With GGA-PBE, we obtain for Ga5P2NAs2 in Pm a volume of 20.0 Å³ per atom.